First-principles data

crystal, system, theory, remark, result
"H2O2-mediated cleavage of the Nb–N bond in aqueous solution (O–O bond preserved, oxidised niobium nitride surface modelled as a NbO(OH)2-NHNbO(OH)2 cluster)", "with 3 extra explicit water molecules and 1 M etchant, route where the new group first attaches to the metal", PBE0-D3(BJ)/SMD//B3LYP-D4, "this method missed its lab check; includes the metal's uptake of water; the metal may hold too few waters; forms with a further bridge, which can be much lower, were left out", "G_rel of the reactant complex (RC) at 25 °C, with the infinitely separated reactants set to zero -45.5 kJ mol⁻¹; Gibbs free energy of the first transition state (Nb-O bond formation) relative to the separated reactants at 25 °C -38.8 kJ mol⁻¹; Gibbs free energy of the first intermediate (bond intact, new non-water ligand on the metal) relative to the separated reactants at 25 °C -46.0 kJ mol⁻¹; Gibbs free energy of the second intermediate (bond intact, new non-water ligand on the metal) relative to the separated reactants at 25 °C -37.2 kJ mol⁻¹; Gibbs free energy of the product complex relative to the separated reactants at 25 °C -131.0 kJ mol⁻¹"
wet-etch step in which HF and H3O⁺ in water jointly break the Ge-O bond of the GeO2 cluster model Ge(OH)3-OGe(OH)3, "associative mechanism, 3 additional explicit waters, preformed etchant complex at 1 mol/L", r2SCAN-D4/SMD//B3LYP-D4, this method missed its lab check, "G_rel of the reactant complex (RC) at 25 °C, with the infinitely separated reactants set to zero 13.3 kJ mol⁻¹; Gibbs free energy of the first transition state (Ge-F bond formation) relative to the separated reactants at 25 °C 25.8 kJ mol⁻¹; relative Gibbs energy of intermediate 1 (adduct, 25 °C, separated reactants = 0) 6.9 kJ mol⁻¹; relative free energy at 25 °C of the adduct formed as the second intermediate, with the sum of the isolated reactants set to zero 3.4 kJ mol⁻¹; G_rel of the 3rd TS (Ge-O bond-breaking step, T = 25 °C, zero at isolated reactants) 19.8 kJ mol⁻¹; Gibbs free energy of the product complex relative to the separated reactants at 25 °C 14.6 kJ mol⁻¹"
H3PO4-assisted hydrolysis of the B-O bond in BF2-OSi(OH)3 (a borosilicate glass cluster model) in aqueous solution, "1 M etchant, 3 more waters treated explicitly, associative channel", r2SCAN-D4/SMD//B3LYP-D4, this method missed its lab check, "G_rel of the reactant complex (RC) at 25 °C, with the infinitely separated reactants set to zero 3.3 kJ mol⁻¹; relative Gibbs energy of intermediate 1 (adduct, 25 °C, separated reactants = 0) -30.5 kJ mol⁻¹; relative free energy at 25 °C of the adduct formed as the second intermediate, with the sum of the isolated reactants set to zero -15.7 kJ mol⁻¹; G_rel of the 3rd TS (B-O bond-breaking step, T = 25 °C, zero at isolated reactants) 7.0 kJ mol⁻¹; Gibbs free energy of the product complex relative to the separated reactants at 25 °C -30.6 kJ mol⁻¹"
aqueous-phase scission of the indium–nitrogen bond in In(OH)2(H2O)-NHIn(OH)2(H2O) (a molecular model for InN) by the HF2⁻ ion, "with 3 extra explicit water molecules and 1 M etchant, route where the new group first attaches to the metal", r2SCAN-D4/SMD//B3LYP-D4, "this method missed its lab check; includes the metal's uptake of water; the metal may hold too few waters; forms with a further bridge, which can be much lower, were left out", "G_rel of the reactant complex (RC) at 25 °C, with the infinitely separated reactants set to zero -51.5 kJ mol⁻¹; Gibbs free energy of the first transition state (In-F bond formation) relative to the separated reactants at 25 °C -30.3 kJ mol⁻¹; Gibbs free energy of the first intermediate (bond intact, new non-water ligand on the metal) relative to the separated reactants at 25 °C -68.7 kJ mol⁻¹; ΔG‡(TS2) with respect to the separated reactants for In–F bond formation at 25 °C -21.3 kJ mol⁻¹; Gibbs free energy of the second intermediate (bond intact, new non-water ligand on the metal) relative to the separated reactants at 25 °C -76.8 kJ mol⁻¹; G_rel of the 3rd TS (In-N bond-breaking step, T = 25 °C, zero at isolated reactants) -5.7 kJ mol⁻¹"
neutral hydrolysis of the Ge–H bond of SiGe in aqueous media (cluster model: Ge(SiH3)2(OH)–H), "direct pathway with no adduct intermediate, in pure water, 3 extra water molecules treated explicitly", ωB97M-V/C-PCM//B3LYP-D4, this method missed its lab check, "G_rel of the reactant complex (RC) at 25 °C, with the infinitely separated reactants set to zero 15.8 kJ mol⁻¹; activation free energy ΔG‡ for Ge–H scission with Ge–O bond formation and 2 H transfers at 25 °C (referenced to infinitely separated reactants) 166.6 kJ mol⁻¹; Gibbs free energy of the product complex relative to the separated reactants at 25 °C 7.3 kJ mol⁻¹"
Si–Si bond breaking by F⁻ attack on Si(OH)3-SiH3 in water (cluster model for Si), "1 M etchant, 4 more waters treated explicitly, associative channel", r2SCAN-D4/SMD//B3LYP-D4, this method missed its lab check, "G_rel of the reactant complex (RC) at 25 °C, with the infinitely separated reactants set to zero 0.7 kJ mol⁻¹; Gibbs free energy of the first transition state (Si-F bond formation) relative to the separated reactants at 25 °C 37.3 kJ mol⁻¹; relative Gibbs energy of intermediate 1 (adduct, 25 °C, separated reactants = 0) 19.5 kJ mol⁻¹; G_rel of the second TS (Si–Si bond rupture, 25 °C, zero at the isolated reactants) 40.8 kJ mol⁻¹; Gibbs free energy of the second intermediate (bond cleaved, new group on the central atom) relative to the separated reactants at 25 °C 7.4 kJ mol⁻¹; relative Gibbs energy of the third transition state (hydrogen transfer, 25 °C, separated reactants = 0) 3.3 kJ mol⁻¹"
F⁻ attack on GeH3-OH with Ge–O bond breaking in aqueous medium, "1 M etchant, 3 more waters treated explicitly, associative channel", r2SCAN-D4/SMD//B3LYP-D4, this method missed its lab check, "G_rel of the reactant complex (RC) at 25 °C, with the infinitely separated reactants set to zero 22.4 kJ mol⁻¹; ΔG(separated reactants → intermediate adduct) at 25 °C 36.3 kJ mol⁻¹; Gibbs free energy of the product complex relative to the separated reactants at 25 °C 36.6 kJ mol⁻¹"
aqueous cleavage of the Hf-O bond of Hf(OH)3-OTi(OH)3 (a cluster model of doped or mixed HfO2) by water, "extra explicit H2O: 3, medium: pure water, reaction: hydrolysis", LC-ωPBE-D3(BJ)/SMD//B3LYP-D4, "this method missed its lab check; includes the metal's uptake of water; the metal may hold too few waters; forms with a further bridge, which can be much lower, were left out", "G_rel of the reactant complex (RC) at 25 °C, with the infinitely separated reactants set to zero -58.1 kJ mol⁻¹; transition-state Gibbs energy with respect to the separated reactants (Hf–O scission, 25 °C) 16.4 kJ mol⁻¹; Gibbs free energy of the product complex relative to the separated reactants at 25 °C -25.6 kJ mol⁻¹"
aqueous cleavage of the Ge-O bond of Ge(GeH3)3-OH (a cluster model of germanium) by H2O2 (keeping its O-O bond), "1 M etchant, 3 more waters treated explicitly, associative channel", r2SCAN-D4/SMD//B3LYP-D4, this method missed its lab check, "G_rel of the reactant complex (RC) at 25 °C, with the infinitely separated reactants set to zero 13.7 kJ mol⁻¹; ΔG‡(TS1) relative to separated reactants (Ge–O formation + 2 H transfers, 25 °C) 85.4 kJ mol⁻¹; ΔG(separated reactants → intermediate adduct) at 25 °C 83.4 kJ mol⁻¹; free energy of the second transition state (Ge–O bond breaking and 2 hydrogen transfers) with respect to the isolated reactants at 25 °C 83.7 kJ mol⁻¹; Gibbs free energy of the product complex relative to the separated reactants at 25 °C 13.0 kJ mol⁻¹"
Si–N bond-breaking reaction between OH⁻ and a cluster mimicking silicon nitride (Si(NHSiH3)(NH2)2-NHSiH3) under aqueous conditions, "1 M etchant, 3 more waters treated explicitly, associative channel", LC-ωPBE-D3(BJ)/SMD//B3LYP-D4, this method missed its lab check, "G_rel of the reactant complex (RC) at 25 °C, with the infinitely separated reactants set to zero 31.8 kJ mol⁻¹; Gibbs free energy of the first transition state (Si-O bond formation) relative to the separated reactants at 25 °C 62.9 kJ mol⁻¹; relative Gibbs energy of intermediate 1 (adduct, 25 °C, separated reactants = 0) 37.3 kJ mol⁻¹; G(TS2) − G(separated reactants) for H transfer at 25 °C 60.4 kJ mol⁻¹; relative free energy at 25 °C of the adduct formed as the second intermediate, with the sum of the isolated reactants set to zero 56.7 kJ mol⁻¹; Gibbs free energy of the product complex relative to the separated reactants at 25 °C -5.5 kJ mol⁻¹"
the aqueous cleavage of the Ga-As bond of GaCl2(H2O)-AsH2 (a cluster model of GaAs) by OH⁻, "3 further explicit waters, etchant at 1 mol/L, hydrolysis", LC-ωPBE-D3(BJ)/SMD//B3LYP-D4, this method missed its lab check; includes the metal's uptake of water; the metal may hold too few waters, "G_rel of the reactant complex (RC) at 25 °C, with the infinitely separated reactants set to zero -59.8 kJ mol⁻¹; Gibbs energy of the first transition state relative to the separated reactants (Ga-As breaks, 25 °C) 50.9 kJ/mol; Gibbs energy of the intermediate relative to the separated reactants (with the bond broken and no new group other than water on the metal, 25 °C) 22.2 kJ/mol; Gibbs free energy of the product complex relative to the separated reactants at 25 °C -60.1 kJ mol⁻¹"
the aqueous oxidation of the Si-H bond of Si(SiH3)(OH)2-H (a cluster model of silicon) by HO2⁻, "3 further explicit waters, etchant at 1 mol/L, multistep oxidation", LC-ωPBE-D3(BJ)/SMD//B3LYP-D4, this method missed its lab check, "G_rel of the reactant complex (RC) at 25 °C, with the infinitely separated reactants set to zero -14.7 kJ mol⁻¹; Gibbs free energy of the first transition state (Si-O bond formation) relative to the separated reactants at 25 °C 21.9 kJ mol⁻¹; ΔG(separated reactants → intermediate adduct) at 25 °C 6.1 kJ mol⁻¹; G_rel of TS2 (H–O formation + Si–H scission + O–O scission + H transfer, 25 °C, zero at isolated reactants) 71.2 kJ mol⁻¹; Gibbs free energy of the product complex relative to the separated reactants at 25 °C -458.6 kJ mol⁻¹"
aqueous cleavage of the Ti-N bond of Ti(NH2)3-NHTi(NH2)3 (a cluster model of a nitrogen-rich nitride of Ti) by acid hydrolysis with H3O⁺, "3 more waters included explicitly, 1 mol dm⁻³ etchant, proceeds by hydrolysis", LC-ωPBE-D3(BJ)/SMD//B3LYP-D4, "this method missed its lab check; includes the metal's uptake of water; the metal may hold too few waters; forms with a further bridge, which can be much lower, were left out", "G_rel of the reactant complex (RC) at 25 °C, with the infinitely separated reactants set to zero -470.8 kJ mol⁻¹; transition-state Gibbs energy with respect to the separated reactants (Ti–N scission, 25 °C) -420.5 kJ mol⁻¹; Gibbs free energy of the product complex relative to the separated reactants at 25 °C -459.6 kJ mol⁻¹"
aqueous-phase B–F hydrolysis of [BF3–F]⁻ with H3O⁺ acting as the acid, "adduct-free direct pathway, 1 M etchant, 3 added explicit waters", LC-ωPBE-D3(BJ)/SMD//B3LYP-D4, this method missed its lab check, "G_rel of the reactant complex (RC) at 25 °C, with the infinitely separated reactants set to zero 31.0 kJ mol⁻¹; Gibbs free energy of the transition state (B–O formation, B–F cleavage, 2 H transfers) relative to the separated reactants at 25 °C 134.4 kJ mol⁻¹; Gibbs free energy of the product complex relative to the separated reactants at 25 °C 54.4 kJ mol⁻¹"
aqueous cleavage of the Si-N bond of Si(OPO(OH)2)(OH)2-NHSiH3 (a cluster model of nitride in phosphoric acid) by H3PO4, "1 M etchant, 3 more waters treated explicitly, associative channel", r2SCAN-D4/SMD//B3LYP-D4, this method missed its lab check, "G_rel of the reactant complex (RC) at 25 °C, with the infinitely separated reactants set to zero -16.9 kJ mol⁻¹; ΔG‡(TS1) relative to separated reactants (Si–O formation + 2 H transfers, 25 °C) -6.6 kJ mol⁻¹; ΔG(separated reactants → intermediate adduct) at 25 °C -40.9 kJ mol⁻¹; G_rel(TS2) at 25 °C (Si–N bond rupture, isolated reactants = 0) -15.5 kJ mol⁻¹; Gibbs free energy of the product complex relative to the separated reactants at 25 °C -85.7 kJ mol⁻¹"
"breaking of the In-N bond in a cluster model of InN, In(OH)2(H2O)-NHIn(OH)2(H2O), on reaction with HF in the aqueous phase", "with 3 extra explicit water molecules and 1 M etchant, route where the new group first attaches to the metal", PBE0-D3(BJ)/SMD//B3LYP-D4, "this method missed its lab check; includes the metal's uptake of water; the metal may hold too few waters; forms with a further bridge, which can be much lower, were left out", "G_rel of the reactant complex (RC) at 25 °C, with the infinitely separated reactants set to zero -47.3 kJ mol⁻¹; Gibbs free energy of the first transition state (In-F bond formation) relative to the separated reactants at 25 °C -30.4 kJ mol⁻¹; G_rel of the intermediate after coordination of a new non-water ligand to the metal and before bond cleavage (25 °C, reference: separated reactants) -55.3 kJ mol⁻¹; G_rel of transition state 2 (H transfer and In–N bond rupture, 25 °C, zero at the isolated reactants) 17.4 kJ mol⁻¹; Gibbs free energy of the product complex relative to the separated reactants at 25 °C -54.2 kJ mol⁻¹"
oxidation of the Si-Si bond in the SiGe cluster model SiH2(OH)-Si(SiH3)(GeH3)2 by aqueous H2O2, "3 extra explicit H2O, [etchant] = 1 M, multistep oxidation pathway", LC-ωPBE-D3(BJ)/SMD//B3LYP-D4, this method missed its lab check, "G_rel of the reactant complex (RC) at 25 °C, with the infinitely separated reactants set to zero 27.0 kJ mol⁻¹; relative Gibbs energy of intermediate 1 (adduct, 25 °C, separated reactants = 0) 77.9 kJ mol⁻¹; relative free energy at 25 °C of the adduct formed as the second intermediate, with the sum of the isolated reactants set to zero 42.7 kJ mol⁻¹; Gibbs energy of the third transition state relative to the separated reactants (Si-O forms, Si-Si breaks, O-O breaks and H transfer, 25 °C) 109.8 kJ/mol; Gibbs free energy of the product complex relative to the separated reactants at 25 °C -468.8 kJ mol⁻¹"
oxidation of the Ga–N bond in the GaN cluster model GaCl2(H2O)-NH2 by Br2 in aqueous solution, "3 further explicit waters, etchant at 1 mol/L", ωB97M-V/C-PCM//B3LYP-D4, this method missed its lab check; includes the metal's uptake of water; the metal may hold too few waters, "G_rel of the reactant complex (RC) at 25 °C, with the infinitely separated reactants set to zero 22.5 kJ mol⁻¹; Gibbs free energy of the product complex relative to the separated reactants at 25 °C 14.0 kJ mol⁻¹"
the aqueous cleavage of the Ge-Ge bond of GeH(GeH3)(SiH3)-GeH3 (a cluster model of SiGe) by water, "3 further explicit waters, in pure water, direct path with no adduct", LC-ωPBE-D3(BJ)/SMD//B3LYP-D4, this method missed its lab check, "G_rel of the reactant complex (RC) at 25 °C, with the infinitely separated reactants set to zero 17.7 kJ mol⁻¹; Gibbs energy of the first transition state relative to the separated reactants (2 Ge-O bonds form and Ge-Ge breaks, 25 °C) 188.7 kJ/mol; relative Gibbs energy ΔG of the intermediate (bond cleaved, incoming group bound to the central atom, 25 °C, separated reactants as zero) 185.1 kJ mol⁻¹; Gibbs free energy of the product complex relative to the separated reactants at 25 °C 45.3 kJ mol⁻¹"
Mo–O bond-breaking reaction of MoO2(OH)-OMoO2OH (MoO3 cluster model) in water with NH2OH as the O-nucleophile, "with 3 extra explicit water molecules and 1 M etchant, route where the new group first attaches to the metal", LC-ωPBE-D3(BJ)/SMD//B3LYP-D4, "this method missed its lab check; includes the metal's uptake of water; the metal may hold too few waters; forms with a further bridge, which can be much lower, were left out", "G_rel of the reactant complex (RC) at 25 °C, with the infinitely separated reactants set to zero -31.1 kJ mol⁻¹; Gibbs free energy difference ΔG at 25 °C of transition state 1 (Mo-O formation accompanied by H transfer) with respect to the sum of the isolated reactants -9.1 kJ mol⁻¹; G_rel of the intermediate after coordination of a new non-water ligand to the metal and before bond cleavage (25 °C, reference: separated reactants) -15.4 kJ mol⁻¹; Gibbs free energy of the product complex relative to the separated reactants at 25 °C 13.6 kJ mol⁻¹"
the aqueous cleavage of the Si-Cl bond of Si(SiH3)3-Cl (a cluster model of silicon after a halogen's etch) by water (helped by NH3), "3 further explicit waters, etchant at 1 mol/L, associative path", ωB97M-V/SMD//B3LYP-D4, this method missed its lab check, "G_rel of the reactant complex (RC) at 25 °C, with the infinitely separated reactants set to zero 23.1 kJ mol⁻¹; ΔG(separated reactants → intermediate adduct) at 25 °C 19.9 kJ mol⁻¹; Gibbs free energy of the product complex relative to the separated reactants at 25 °C -39.7 kJ mol⁻¹"
the aqueous cleavage of the V-O bond of VO(OH)2-OVO(OH)2 (a cluster model of V2O5) by HF, "3 further explicit waters, etchant at 1 mol/L, a path on which the metal first binds the new group", LC-ωPBE-D3(BJ)/SMD//B3LYP-D4, "this method missed its lab check; includes the metal's uptake of water; the metal may hold too few waters; forms with a further bridge, which can be much lower, were left out", "G_rel of the reactant complex (RC) at 25 °C, with the infinitely separated reactants set to zero 31.9 kJ mol⁻¹; Gibbs free energy of the first transition state (V-F bond formation) relative to the separated reactants at 25 °C 40.0 kJ mol⁻¹; G_rel of the intermediate after coordination of a new non-water ligand to the metal and before bond cleavage (25 °C, reference: separated reactants) -0.9 kJ mol⁻¹; G_rel(TS2) at 25 °C (V–O bond rupture, isolated reactants = 0) 53.6 kJ mol⁻¹; Gibbs free energy of the product complex relative to the separated reactants at 25 °C 30.9 kJ mol⁻¹"
the aqueous cleavage of the Si-N bond of SiF3-NHSiH3 (a cluster model of silicon nitride) by F⁻, "1 further explicit water, etchant at 1 mol/L, associative path", DLPNO-CCSD(T)/CBS//B3LYP-D4 plus ωB97M-V/SMD solvation, "this method missed its lab check; with so few waters the separated reactants lie too high, so the etchant seems too reactive", "G_rel of the reactant complex (RC) at 25 °C, with the infinitely separated reactants set to zero 1.8 kJ mol⁻¹; Gibbs free energy of the first transition state (Si-F bond formation) relative to the separated reactants at 25 °C 7.9 kJ mol⁻¹; relative Gibbs energy of intermediate 1 (adduct, 25 °C, separated reactants = 0) -76.7 kJ mol⁻¹; free energy of the second transition state (Si–O bond formation and hydrogen transfer) with respect to the isolated reactants at 25 °C 2.3 kJ mol⁻¹; relative free energy at 25 °C of the adduct formed as the second intermediate, with the sum of the isolated reactants set to zero -81.1 kJ mol⁻¹; G_rel of the 3rd TS (Si-N bond-breaking step, T = 25 °C, zero at isolated reactants) -67.8 kJ mol⁻¹"
the aqueous oxidation of the Si-H bond of SiH(SiH3)2-H (a cluster model of silicon) by H2O2 with HCl, "3 further explicit waters, etchant at 1 mol/L, its parts already together, one-step oxidation", ωB97M-V/C-PCM//B3LYP-D4, this method missed its lab check, "G_rel of the reactant complex (RC) at 25 °C, with the infinitely separated reactants set to zero 36.6 kJ mol⁻¹; Gibbs free energy of the product complex relative to the separated reactants at 25 °C -394.5 kJ mol⁻¹"